Simulation summary

Formula	Space group	Method	Remark	Highest optical phonon frequency at Γ [cm-1]
CdSiPBi	I212121	DFT-r2SCAN	without LO-TO splitting	413